Calculated properties

When a freestanding (111)-oriented HfO₂ thin film 2 cation layers thick, cut from the ferroelectric orthorhombic Pca2_1 phase (c-axis polarization, per 45 Å² cell: 1 extra OH⁻ on the positive side, 1 extra H⁺ on the negative side) is calculated with r2SCAN+rVV10 (remark: not checked against measurements), the cation layer 1–2 spacing (numbering from the +P face) is 2.937 Å.

We ran r2SCAN+rVV10 on a freestanding (010)-oriented monoclinic ZrO₂ (P21/c) thin film with a thickness of 4 cation layers (clean surface) (remark: not checked against measurements; the film left that phase as it relaxed, and what it became depends on the search) and found that its interlayer separation Δz between cation planes 1 and 2 (plane 1 at the surface, two-face average) is 2.417 Å and its interlayer separation Δz between cation planes 2 and 3 (plane 1 at the surface, two-face average) is 2.758 Å.

We ran r2SCAN+rVV10 on a freestanding (001)-oriented monoclinic Hf₀.₅Zr₀.₅O₂ (P21/c) thin film with a thickness of 6 cation layers (27 Å² in-plane cell with alternate Hf and Zr layers, 1 O removed and 1 NH substituted at each of the two surfaces) (remark: not checked against measurements; sensitive to the arrangement of H) and found that its d_1,2 (cation layers numbered from the higher-E_vac surface) is 2.625 Å, its d_2,3 (cation layers numbered from the higher-E_vac surface) is 2.634 Å, its d_3,4 (cation layers numbered from the higher-E_vac surface) is 2.629 Å, its d_4,5 (cation layers numbered from the higher-E_vac surface) is 2.635 Å and its d_5,6 (cation layers numbered from the higher-E_vac surface) is 2.622 Å.

When an isolated TiO₂(100) slab of 8 cation layers cleaved from bulk anatase (I41/amd) (10 adsorbed H₂O per face in a 2×1 cell (72 Å²)) is calculated with r2SCAN+rVV10 (remark: not checked against measurements), the interlayer separation Δz between cation planes 1 and 2 (plane 1 at the surface, two-face average) is 1.873 Å, the interlayer separation Δz between cation planes 2 and 3 (plane 1 at the surface, two-face average) is 1.910 Å, the interlayer separation Δz between cation planes 3 and 4 (plane 1 at the surface, two-face average) is 1.874 Å and the interlayer separation Δz between cation planes 4 and 5 (plane 1 at the surface, two-face average) is 1.901 Å.

We ran r2SCAN+rVV10 on an unsupported (101̄0) nanosheet of 8 cation layers taken from the wurtzite polymorph of GaN (P6_3mc) (clean surface) (remark: not checked against measurements) and found that its interlayer separation Δz between cation planes 1 and 2 (plane 1 at the surface, two-face average) is 2.683 Å, its interlayer separation Δz between cation planes 2 and 3 (plane 1 at the surface, two-face average) is 2.744 Å, its interlayer separation Δz between cation planes 3 and 4 (plane 1 at the surface, two-face average) is 2.752 Å and its interlayer separation Δz between cation planes 4 and 5 (plane 1 at the surface, two-face average) is 2.753 Å.

When a free-standing rutile (P42/mnm) SnO₂(101) slab with 4 cation layers (clean surface) is calculated with r2SCAN+rVV10 (remark: not checked against measurements), the interlayer separation Δz between cation planes 1 and 2 (plane 1 at the surface, two-face average) is 2.601 Å and the interlayer separation Δz between cation planes 2 and 3 (plane 1 at the surface, two-face average) is 2.680 Å.

When a freestanding (010)-oriented film of θ-phase Al₂O₃ (C2/m, 9 cation layers thick) (indexed with a = 11.8 Å, b = 2.9 Å, c = 5.6 Å, no adsorbates) is calculated with r2SCAN+rVV10 (remark: not checked against measurements), the interlayer separation Δz between cation planes 1 and 2 (plane 1 at the surface, two-face average) is 1.454 Å, the interlayer separation Δz between cation planes 2 and 3 (plane 1 at the surface, two-face average) is 1.451 Å, the interlayer separation Δz between cation planes 3 and 4 (plane 1 at the surface, two-face average) is 1.458 Å and the interlayer separation Δz between cation planes 4 and 5 (plane 1 at the surface, two-face average) is 1.452 Å.